DFT results

Task: estimate the r2SCAN result for a vacant O site with nitrogen introduced, located close to where amorphous Al2O3 meets the (001) face of bixbyite In2O3 (at a depth of 0.1 Å in amorphous Al2O3 from interface 1) (remark: one site in one model; a metastable level in HSE06; the same calculation in HSE06 missed its lab check).
Answer: transition level above valence band of bixbyite In2O3 (0/-1) 1.17 eV